Simulation summary

When neutral V_Mn in ilmenite-type MnTiO3 (calculated in a cell of 40 atoms) is calculated with PBE, the net spin moment of the cell is 3.003 μB and the largest spin moment on one atom is 4.327 μB.
We ran HSEsol on neutral V_Sb (next to 3 Al and 1 Ga) in GaAlSb2 in R3m (calculated in a cell of 28 atoms) and found that its net spin moment of the cell is 1 μB and its largest spin moment on one atom is 0.155 μB.